HfLi2K2Se4 (C2/m) by HSE → smallest interatomic separation 2.465 Å
Rh2In9 (P21/c) by r²SCAN → smallest interatomic separation 2.660 Å
SrCaAg (C2/m) by GGA-PBEsol → smallest interatomic separation 2.926 Å
zircon-type dysprosium arsenate(110) surface, 5.0 Å film by GGA-PBEsol (remark: doubtful) → smallest interatomic separation 1.686 Å
potassium tetrachloroaurate (P21/c) by r²SCAN → smallest interatomic separation 2.301 Å
MnCO3 (P2/c) by HSE (remark: not the ground state) → smallest interatomic separation 1.277 Å
CsRbO2Cl (Cm) by r²SCAN → smallest interatomic separation 1.334 Å
vanadium(10-10) surface (Im-3m), 11.1 Å film by r²SCAN (remark: doubtful) → smallest interatomic separation 2.309 Å